DFT results

[r²SCAN+D4] titanium niobium iodide TiNbI5 (space group #2): formation enthalpy = -0.8 eV/atom
[r²SCAN+U] Sr3CoO5 (space group I4/mcm): crystallographic density D_x = 5.06 g cm⁻³, energy above the lowest-energy combination of other phases = 14 meV/atom
[DFT (r2SCAN)] calcium cadmium silicide Ca5CdSi2 (space group #140): crystallographic density D_x = 2.64 g cm⁻³, energy above the lowest-energy combination of other phases = 29 meV/atom, cohesive energy E_c = 3.08 eV/atom, DOS at E_F = 0.59 per eV per atom
[G0W0 with the Bethe-Salpeter equation (from r²SCAN)] RbAlCl4 (space group Pnma): computed optical energy gap from BSE on top of G0W0 = 7.72 eV, lowest direct excitonic transition energy from G₀W₀ and the Bethe–Salpeter equation = 7.72 eV, computed binding energy of the exciton associated with the optical gap = 1.13 eV
[HSEsol] lithium gold phosphide Li2AuP (space group #15): mean atomic volume = 18 Å^3/atom
[r²SCAN+rVV10] potassium silver copper fluoride K2AgCuF6 (space group #14): crystallographic density D_x = 4.23 g cm⁻³, energy above the lowest-energy combination of other phases = -26 meV/atom, cohesive energy E_c = 3.72 eV/atom
[DFT (PBE)] TbRhIn (space group P-62m): B_0 = 98 GPa
[DFT (r2SCAN)] palladium lead telluride Pd5PbTe2 (space group #139): G-modulus = 25 GPa, Young modulus = 60 GPa